Simulation summary

Task: estimate the AM05 result for cesium dihydrogen arsenate (CsH2AsO4) (space group P21/m).
Answer: computed band-gap energy 4.23 eV

Q: What does vdW-DF-C09 give for In incorporated on the Si sublattice (InSi) in Mg2TiSiO6 (space group R3) (1 in 4)?
A: The total magnetic moment per cell is 0.999 μ_B and the maximum site-projected spin moment is 0.119 μ_B.

Task: estimate the MACE-MPA-0 (machine-learned potential) result for WIrO4 (space group Cmmm) (remark: doubtful: it relaxed to a cell whose proportions differ from the given one's by over 8%).
Answer: VRH shear modulus G 84.31 GPa and VRH-averaged elastic modulus E 225.8 GPa

Q: What does DFT (PBE) give for a neutral Rh vacancy in YRh2 (space group Fd-3m) (24-atom cell)?
A: The DOS within ~0.4 eV of EF is 0.738 states/eV per atom.

Q: What does DFT (r2SCAN) give for the (100) surface of Ga2AlAsSb2 (space group Imm2) (4.3 Å film)?
A: The surface energy γ is 0.52 J m-2.

Task: estimate the DFT (PBEsol) result for the (010) surface of Y2Sc2AlPN4 (space group Imm2) (4.5 Å film) (remark: doubtful: the gap is so narrow that the bands may be crossed or inverted).
Answer: computed band-gap energy 0.03 eV

Q: What does DFT (PBE) give for α′-Ag3In (space group Pm-3m) (remark: doubtful: the k-mesh, or the interpolation on it, may be too coarse)?
A: The DOS within ~0.4 eV of EF is 0.339 states/eV per atom.

Task: estimate the MS2 result for the (001) surface of rutile germanium dioxide (space group P42/mnm) (7.3 Å film).
Answer: valence band maximum below the vacuum level 7.35 eV